1. the reaction TiCl4* + Al* → TiCl3* + AlCl* on Al-terminated Al3Ti(110) precovered with 17.1 Al per nm², 1.4 nm² cell: harmonic transition-state theory on r²SCAN+rVV10//rev-vdW-DF2 (remark: the same calculation in rev-vdW-DF2 missed its lab check on clean surfaces' barriers; includes a transfer of charge that depends on the cell, and is probably overstated; the surface itself rearranges; the layer rearranges into a higher form than its reference, and a lower one may exist; the path may rise further; only an estimate, as no saddle converged; may be too fast, as any rise to the separated fragments isn't counted) common logarithm of the rate constant of the forward reaction in s⁻¹ per site, at 200 °C and unit coverages 11.7, common logarithm of the rate constant of the forward reaction in s⁻¹ per site, at 300 °C and unit coverages 11.8, common logarithm of the rate constant of the forward reaction in s⁻¹ per site, at 400 °C and unit coverages 11.9
2. the reaction SiH4* → SiH3* + H* on Si-terminated tetragonal MoSi2(112) precovered with 9.7 F per nm², 1.24 nm² cell: harmonic transition-state theory on rev-vdW-DF2 (remark: this method missed its lab check on clean surfaces' barriers; the surface itself rearranges; the barrier may be too high, as the path starts above the reactants' lowest state; the layer rearranges into a higher form than its reference, and a lower one may exist; may include a further rebuilding of the surface) log10 k_f(200 °C) in s⁻¹ 0.7, log10 k_f(300 °C) in s⁻¹ 2.6, log10 k_f(400 °C) in s⁻¹ 4.0, log10 of the reverse rate coefficient in s⁻¹ per surface site at 300 °C, for unit coverages of the reacting species 4.8
3. dissociation of adsorbed CH₂ into adsorbed CH and H on Al(CH₃)-precovered Al/Rh-terminated RhAl(110) (5.9 Al(CH₃)/nm²), 1.01 nm² cell: harmonic transition-state theory on r²SCAN+rVV10//rev-vdW-DF2 (remark: the same calculation in rev-vdW-DF2 missed its lab check on clean surfaces' barriers; the surface itself rearranges; only an estimate, as no saddle converged) log10 k_f(200 °C) in s⁻¹ -3.8, log10 k_f(300 °C) in s⁻¹ -0.9, log10 k_f(400 °C) in s⁻¹ 1.2
4. reaction Al(MeCp)Cl2* → AlCl2* + (MeCp)* on Al-terminated D023-ZrAl3(110): harmonic transition-state theory on rev-vdW-DF2 (remark: this method missed its lab check on barriers) log10 k_f(200 °C) in s⁻¹ 8.6, log10 k_f(300 °C) in s⁻¹ 9.3, log10 k_f(400 °C) in s⁻¹ 9.9, log10 of the reverse rate coefficient in s⁻¹ per surface site at 300 °C, for unit coverages of the reacting species 9.5, common logarithm of the reaction probability per molecule striking the surface from the gas at 300 °C 0.0
5. reaction AlH2(iPr-amd)* → AlH(iPr-amd)* + H* on Al/Cu-terminated θ-CuAl2(101), iPr-amd: N,N'-diisopropylacetamidinate: harmonic transition-state theory on RPBE//rev-vdW-DF2 (remark: the reactant is unbound in this method, so this means little) log10 k_f(200 °C) in s⁻¹ 11.0, log10 k_f(300 °C) in s⁻¹ 11.4, log10 k_f(400 °C) in s⁻¹ 11.8
6. SiH₂N(CH₃)₂(ads) → SiHN(CH₃)₂(ads) + H(ads) on HfSi(210) (Si termination, b < c < a setting): harmonic transition-state theory on RPBE//rev-vdW-DF2 log10 k_f(200 °C) in s⁻¹ 10.7, log10 k_f(300 °C) in s⁻¹ 11.2, log10 k_f(400 °C) in s⁻¹ 11.5, log10 of the reverse rate coefficient in s⁻¹ per surface site at 300 °C, for unit coverages of the reacting species 11.3
7. splitting of surface-bound CoH(PF₃)₄ into surface-bound Co(PF₃)₄ and H on the Co/Si-terminated (100) face of CoSi already carrying 5.1 adsorbed phosphorus atoms per square nanometer, 1.56 nm² cell: harmonic transition-state theory on optB88-vdW//rev-vdW-DF2 (remark: the same calculation in rev-vdW-DF2 missed its lab check on clean surfaces' barriers) log10 k_f(200 °C) in s⁻¹ 3.9, log10 k_f(300 °C) in s⁻¹ 5.4, log10 k_f(400 °C) in s⁻¹ 6.5, common logarithm of the reaction probability per molecule striking the surface from the gas at 300 °C -6.0
8. the reaction CCCC* → CCC* + C* on Al/Ru-terminated RuAl(110): harmonic transition-state theory on RPBE//rev-vdW-DF2 log10 k_f(200 °C) in s⁻¹ 0.7, log10 k_f(300 °C) in s⁻¹ 2.9, log10 k_f(400 °C) in s⁻¹ 4.5, log10 of the reverse rate coefficient in s⁻¹ per surface site at 300 °C, for unit coverages of the reacting species 1.0
9. scission of SiH₃CH₃* into CH₃* and SiH₃* on Si-terminated TiSi₂ (111) in the C54 structure, precovered with 4.4 CH₃CH(CH₃)O per nm², 1.36 nm² cell: harmonic transition-state theory on RPBE//rev-vdW-DF2 (remark: the surface itself rearranges; the layer rearranges into a lower form than its reference; an adsorbed state may be short-lived; the layer has a lower arrangement that the search missed; counts from the reactant's rearranged layer; the top may be too high, as its layer is in a higher form than the reactant's; the search may have missed a lower arrangement of the layer; the reactant is unbound in this method, so this means little) log10 k_f(200 °C) in s⁻¹ -17.1, log10 k_f(300 °C) in s⁻¹ -12.6, log10 k_f(400 °C) in s⁻¹ -9.4
10. surface reaction NbF₅(a) → NbF₄(a) + F(a) on the Si termination of NbSi₂(101̄2) in the presence of 13.7 preadsorbed Si atoms per nm², 1.53 nm² cell: harmonic transition-state theory on rev-vdW-DF2 (remark: this method missed its lab check on clean surfaces' barriers; a ligand has nearly left the adsorbed molecule; the layer has a lower arrangement that the search missed; may be too fast, as any rise to the separated fragments isn't counted) log10 k_f(200 °C) in s⁻¹ 12.1, log10 k_f(300 °C) in s⁻¹ 12.2, log10 k_f(400 °C) in s⁻¹ 12.2
11. the reaction H2* → 2 H* on Ru(10-15) precovered with 1.8 dmbd per nm², 1.69 nm² cell, dmbd: 2,3-dimethylbutadiene: harmonic transition-state theory on RPBE//rev-vdW-DF2 (remark: an adsorbed state may be short-lived; it may split as it lands; no saddle was found on the path) log10 k_f(200 °C) in s⁻¹ 13.0, log10 k_f(300 °C) in s⁻¹ 13.1, log10 k_f(400 °C) in s⁻¹ 13.1
12. dissociation of adsorbed SiHCl₃ into adsorbed SiHCl₂ and Cl on PF₃-precovered Ni/Si-terminated NiSi(111) (2.6 PF₃/nm²), 1.16 nm² cell: harmonic transition-state theory on rev-vdW-DF2 (remark: this method missed its lab check on clean surfaces' barriers; the layer rearranges into a higher form than its reference, and a lower one may exist; the saddle is mainly another motion than the bond's breaking) log10 k_f(200 °C) in s⁻¹ 5.0, log10 k_f(300 °C) in s⁻¹ 6.2, log10 k_f(400 °C) in s⁻¹ 7.0, log10 of the reverse rate coefficient in s⁻¹ per surface site at 300 °C, for unit coverages of the reacting species -4.8, log10 of the reactive uptake coefficient at 300 °C, excluding site blocking by the layer -7.0